According to r²SCAN, W2CdCaO8 (I-4) has a formation energy per atom of -2.46 eV/atom.

At the GGA-PBEsol level, RhNi2Hf (P4/mmm) shows a formation energy per atom of -0.61 eV/atom.

At the HSEsol level, diopside (MgCaSi2O6) (C2/c) shows a formation energy per atom of -3.13 eV/atom. Experimentally, it has a formation enthalpy of -3200.5 kJ/mol (diopside, 298 K).

According to r2SCAN+U, VMn7Li16Te8O48 (R3) has a formation energy per atom of -1.78 eV/atom.

At the r²SCAN level, InRb2Ge4As7 (Cm) (non-spin-polarized) shows a formation energy per atom of -0.28 eV/atom.

According to r2SCANh, W8HgMg15O40 (Cm) has a formation energy per atom of -2.55 eV/atom.

According to r²SCAN, TiNb3O6 (R-3) has a formation energy per atom of -2.80 eV/atom.

At the r2SCAN+rVV10 level, cubic pyrochlore Nb2Cd2O7 shows a formation energy per atom of -2.40 eV/atom.

According to r²SCAN, GaMgF5 (C2/c) has a formation energy per atom of -3.24 eV/atom.

At the r²SCAN level, Nb6Pd7 (R-3m) (no spin) shows a formation energy per atom of -0.16 eV/atom.

According to r²SCAN, MgAg2Zn (Fm-3m) has a formation energy per atom of -0.14 eV/atom.

According to r²SCAN, Tl3HCl4 (Pmn21) has a formation energy per atom of -0.98 eV/atom.

At the r²SCAN level, NbZr3Se8 (R-3m) shows a formation energy per atom of -1.39 eV/atom.

At the r2SCAN+rVV10 level, Co2CaAsN (Cmcm) shows a formation energy per atom of -0.61 eV/atom.

At the r2SCAN+U level, Sr4CaMg4Co3P8O32 (P1) shows a formation energy per atom of -2.83 eV/atom.

At the r²SCAN level, CoIn12V3O28 (Imm2) shows a formation energy per atom of -1.88 eV/atom.

At the r²SCAN level, Zn3CuSr3 (C2/m) shows a formation energy per atom of -0.17 eV/atom.

At the r²SCAN level, Ga6Cr2Hf3 (Pmmn) shows a formation energy per atom of -0.42 eV/atom.

At the HSE level, CuAlTeS (I212121) shows a formation energy per atom of -0.69 eV/atom.

At the HSE level, GaCuOS (P21/c) shows a formation energy per atom of -1.08 eV/atom.

At the r2SCAN+rVV10 level, CdAg5Cl8 (I-4) shows a formation energy per atom of -0.80 eV/atom.

According to r²SCAN, Al2Zr9Sc (P4/mmm) has a formation energy per atom of -0.17 eV/atom.

According to r²SCAN, Ca3RuO6 (P21/c) has a formation energy per atom of -2.41 eV/atom.

According to r2SCAN+rVV10, Sn2Rb2Te3 (C2/c) has a formation energy per atom of -0.70 eV/atom.

At the r²SCAN level, Ga3InSe4 (P63mc) shows a formation energy per atom of -0.67 eV/atom.

At the HSE level, Bi2Sr2O5 (P21/m) shows a formation energy per atom of -1.95 eV/atom.

At the r²SCAN level, Li2La3Al9 (Immm) shows a formation energy per atom of -0.41 eV/atom.

At the HSE level, K2SrTaNb5Cl18 (P1) shows a formation energy per atom of -1.69 eV/atom.

At the r²SCAN level, Ir7Fe (P4/mmm) shows a formation energy per atom of -0.05 eV/atom.

At the r²SCAN level, BaPd5Si2 (Immm) shows a formation energy per atom of -0.70 eV/atom.

At the r²SCAN level, paranatrolite (Na2Al2Si3O10·3H2O) shows a formation energy per atom of -2.30 eV/atom.

At the r2SCAN+D4 level, RhPrI (P-3m1) shows a formation energy per atom of -1.14 eV/atom.